Q: What does r2SCAN+rVV10 give for RuO4 adsorbed on dried a-SiO2 substrate with strained Si exposed at the surface and free OH at 1.4 groups/nm² (A = 1.45 nm² per cell) (remark: not checked against measurements; one patch of a glass that a learned potential made; the slab has a lower form)?
A: The molecular ΔE_ads (negative for binding) is -0.88 eV.